With PET-OMAD-S (machine-learned potential), we obtain for SrMg2InSn (space group I4mm) (+1.8% shear strain between [110] and [001]) a lowest optical phonon at the zone centre (negative if imaginary) of 64.49 cm⁻¹.